Calculated properties

bare TiN(100), RuO4 adsorbed on a full inhibitor layer of octylphosphonic acid (bound by OctPO3H2 → PC8H18O3* + ½ H2; 5.0 per nm²), 1.78 nm² cell / r²SCAN+rVV10 (remark: its electronic state is in doubt) / shortest distance from the molecule's O to an inhibitor's H 1.57 Å / d_min(O_molecule–Ti_surface) 1.82 Å / vertical distance of the precursor's Ru above the undisturbed layer's highest heavy atom -9.1 Å / net QTAIM (Bader) charge of the adsorbed species -1.78 e